Calculated properties

Crystal	System	Method	Remark	Result
single Pb atom on freestanding GaS monolayer with one S vacancy in the top S layer	-	rev-vdW-DF2 on r2SCAN+rVV10 geometries	the same calculation in r2SCAN+rVV10 missed its lab check	binding energy (at its deepest site, against the free atom, positive if bound) 2.26 eV; energy relative to the free atom (at the transition state for passing through) 0.31 eV; energy relative to an adatom on the pristine sheet (at its deepest site) -1.45 eV; energy relative to an adatom on the pristine sheet (at the transition state for passing through) 1.12 eV
SiO2 on the polar faces of Al0.25Ga0.75N	Ga atom (bonded to 1 O at 1.90 Å and 3 N at 1.91 to 1.94 Å; bonded to the added O; 1.4 Å into the Al0.25Ga0.75N from the interface at the N face (000-1) of Al0.25Ga0.75N) at an N dangling bond (backed by two Ga and one Al) with O in place of the N (charge 0; 1.1 Å into the Al0.25Ga0.75N from the interface at the N face (000-1) of Al0.25Ga0.75N) in a stack	HSE	one small model of the interface	intrinsic-atomic-orbital (IAO) charge of Ga (ground state) 0.95 e
Zr₂Al₂O₇ (amorphous)	one N2 molecule, at one cell's lowest site, centred 2.17 Å from the nearest atom of the undisturbed glass, closest contact N to Zr 2.47 Å	PBE0-D3(BJ) on r2SCAN+rVV10 geometries	not checked against measurements; a learned potential made the glass; bonds of the glass change; for the intact gas, which may also react with the glass	solution energy (from the free gas, negative if bound) 1.27 eV
polar orthorhombic (Pca21) HfO2 with Ca on 6.25% of the cation sites and Nb on 12.5% of the cation sites	stress-free, one quasi-random Hf26Nb4Ca2O64 cell, single domain, axis 1 the long one and 3 along the polarization as counted from fluorite	HSE	not checked against measurements; linear only in small strains	piezoelectric constant d33 -1.0 pm/V; piezoelectric constant d31 -6.9 pm/V; piezoelectric constant d32 -1.7 pm/V; piezoelectric constant d15 -4.0 pm/V; piezoelectric constant d24 9.4 pm/V; piezoelectric constant d33,f of a clamped film (along c) -3.14 pm/V
isolated Ru⁰–Sb⁰ atom pair	lowest electronic state found, head-on collision, by centre-of-mass energy	scalar-relativistic CCSD(T)	not checked against measurements	distance of closest approach (at 30 eV) 1.488 Å; distance of closest approach (at 100 eV) 1.221 Å
2H-S₂W	vacancy–H defect pair (v_W–Hᵢ), 2H polytype, at the measured lattice, charge -1, Cs symmetry	RPBE	the ground state's spin is unsure	bond length H-S (at the defect) 1.361 Å
fluorinated m-HfO₂(1̄11) at a coverage of 18.3 F atoms nm⁻²	In atom (bonded to 2 C, and to F of the surface) of intact adsorbed InMe3, coverage 0.76 per nm²	r2SCAN ΔSCF on r2SCAN+rVV10 geometries	not checked against measurements; the surface is metastable, as it has a lower form; partly dissociated, with a bond stretched by over 18%; at best metastable, as a reacted form is lower; a bond of the surface opens	core-level In 3d5/2 binding-energy shift (relative to In bonded to 3 C in gaseous InMe3) 1.70 eV; initial-state part of the In 3d5/2 shift (relative to In bonded to 3 C in gaseous InMe3) 2.70 eV; final-state (screening) part of the In 3d5/2 shift (relative to In bonded to 3 C in gaseous InMe3) -1.00 eV
RhF₆ adsorbed on a MnP-type RhSi(011) slab (axes b < a < c), Si-terminated and precovered with 7.6 Cl per nm²	1.58 nm² cell	rev-vdW-DF2	this method missed its lab check on clean surfaces; the layer rearranges into a higher form than its reference, and a lower one may exist; an adsorbed state may be short-lived; it may split as it lands	adsorption energy (negative if bound) -4.48 eV; change in adsorption energy from the clean surface (positive if weaker) 1.80 eV
interstitial Be atom in amorphous hydrogenated silicon nitride, a-SiN:H, containing 20 at.% H	charge 0, mean over cells	r2SCAN+rVV10 on r2SCAN geometries	not checked against measurements; the glass is a bond-switching model; a lower path may be missing; may be too low, as a lower state was found; the guest binds to a flaw of the glass in some cells	barrier to migrate 10 Å from its lowest site 2.96 eV
GaN capped with SiO₂ on its polar surfaces	Si atom (bonded to 3 O at 1.62 to 1.65 Å and 1 Ga at 2.48 Å; 1.7 Å from the defect's centre; 1.7 Å into the amorphous SiO2 from the interface at the Ga face (0001) of GaN) at an O vacancy (charge 0; 0.7 Å into the amorphous SiO2 from the interface at the Ga face (0001) of GaN) in a stack	HSE06 ΔSCF	atoms' shifts narrowly missed their lab check; one small model of the interface; the frozen core made Si's shifts 12% too large in test molecules	core-level Si 2p binding-energy shift (relative to the same atom without the defect) -0.87 eV
Bi-doped Σ13 (510)[001] symmetric tilt grain boundary in bcc Mo	substituting for Mo 3.5 Å from the boundary plane, one solute atom per 0.76 nm²	r²SCAN	this method missed its lab check	segregation energy from a substitutional site in bulk Mo (negative if bound) -0.11 eV
antipolar Pbca-Hf₀.₅Zr₀.₅O₂ with 6.25% of the host cations replaced by magnesium and 3.12% of the oxygen sites left vacant to compensate	clamped to the polar phase's (111) plane at +2% biaxial strain, in its own lowest orientation, one quasi-random Hf15Zr15Mg2O62 cell	r²SCAN	not checked against measurements	energy relative to the polar Pca21 film -3.2 meV per formula unit
first transition state in the aqueous cleavage of the Si-C bond of Si(OH)3-CH3 (a cluster model of a low-k organosilicate) by F⁻	1 further explicit water, etchant at 1 mol/L, associative path; at this point: Si-F forms	ωB97M-V/SMD//B3LYP-D4	-	Si-C Wiberg bond order (bond to the leaving group) 0.77; intrinsic atomic orbital charge on the central Si 1.82 e; intrinsic atomic orbital charge on the leaving C -0.93 e; Si-F Wiberg bond order (forming bond) 0.22
Ag_i in CDO (SiCOH), CH3/Si = 2/3	charge 0, mean over cells	HSE06 on r2SCAN geometries	not checked against measurements; the glass is a bond-switching model	barrier to migrate 10 Å from its lowest site 0.35 eV
amorphous In-Ga-O with In:Ga = 1:1	O atom (bonded to 3 In at 2.04 to 2.10 Å), defect-free, quenched sample 6	r²SCAN	such values missed their lab check; a learned potential made the glass	quadrupole coupling C_Q of ¹⁷O 5.08 MHz; field-gradient asymmetry η 0.39
clean 2×1 surface of pseudomorphic Si₀.₅Ge₀.₅(001) with the Si in-plane lattice parameter (in-plane strain −2.0%)	reaction AsH3(g) → AsH2* + H* (dissociative adsorption; AsH2 goes to the Si atom and H to the Ge atom) at the two atoms of one dimer (bare Si and bare Ge), 2.36 nm² cell	transition-state theory on r2SCAN+rVV10	this method missed its lab check on barriers; one random arrangement of the alloy	log10 of the rate constant of crossing the barrier in s⁻¹ (from the adsorbed state, 800 °C) 9.6; log10 of the rate constant of crossing the barrier in s⁻¹ (from the adsorbed state, 1000 °C) 10.0